Br<sub>2</sub>Cl<sub>6</sub>NbTa in C2 | OFR2 (remark: doubtful: it includes the strain energy of another functional's geometry) | ΔE<sub>mix</sub> vs. C2/m NbCl<sub>3</sub>Br and C2/m TaCl<sub>3</sub>Br -2.477 meV/atom